Q: What does DFT-r2SCAN give for an In atom (neighbours O at 2.03, 2.14, 2.18 and 2.25 Å; nearest metal Zn at 2.96 Å; 1.88 Å from the defect) with the most spin in its sphere at an O vacancy (charge +1; the missing O was bonded to 2 In and 2 Zn; nearest metals In at 1.9 Å, In at 2.2 Å, Zn at 2.4 Å, Zn at 3.1 Å and Zn at 3.6 Å) in amorphous InGaZnO4 of low density (5.53 g/cm³) (remark: a learned potential made the glass; this form is never the stable one in HSE06)?
A: The s-orbital spin population in the atom's PAW sphere is 0.084 electrons, the atomic p spin population (PAW sphere) is 0.066 electrons and the atomic d spin population ρ_d within the PAW radius is 0.007 electrons.

Q: What does DFT-r2SCAN give for a Ga atom (neighbours O at 1.83, 1.85 and 1.90 Å; nearest metal Ga at 3.10 Å; 1.89 Å from the defect) with the most spin in its sphere at an O vacancy (charge +1; the missing O was bonded to 3 Ga; nearest metals Ga at 1.9 Å, Ga at 1.9 Å, Ga at 2.1 Å, Ga at 3.5 Å and Ga at 3.6 Å) in amorphous In-Ga-Zn oxide (In:Ga:Zn = 1:3:2) (remark: a learned potential made the glass; this form is never the stable one in HSE06)?
A: The s-orbital spin population in the atom's PAW sphere is 0.150 electrons, the atomic p spin population (PAW sphere) is 0.126 electrons and the atomic d spin population ρ_d within the PAW radius is 0.000 electrons.

Task: estimate the LAK on r²SCAN geometries result for an H atom (neighbours Ga at 1.65 Å (which has 3 O), Ga at 1.97 Å (4 O); nearest O at 2.53 and 2.53 Å) at an O vacancy holding one H (charge 0; as H on metal; the missing O was bonded to 2 Ga and 1 Zn; nearest metals Ga at 1.8 Å, Zn at 2.0 Å, Ga at 2.2 Å, Ga at 2.6 Å and Ga at 2.8 Å) in a-GaZnO (Ga:Zn = 5:1) (remark: a learned potential made the glass; this form is never the stable one in HSE06).
Answer: s-orbital spin population in the atom's PAW sphere 0.028 electrons

Q: What does HSE06 on r²SCAN geometries give for a Ga atom (neighbours O at 1.82, 1.84, 1.84 and 1.87 Å; nearest metal Ga at 3.06 Å; 4.54 Å from the defect) at an O vacancy (charge +1; the missing O was bonded to 3 Ga; nearest metals Ga at 1.7 Å, Ga at 2.5 Å, Ga at 2.6 Å, Ga at 3.6 Å and Ga at 3.6 Å) in amorphous Ga2O3 (remark: a learned potential made the glass; this form is never the stable one in HSE06)?
A: The s-orbital spin population in the atom's PAW sphere is 0.003 electrons, the atomic p spin population (PAW sphere) is 0.002 electrons and the atomic d spin population ρ_d within the PAW radius is 0.001 electrons.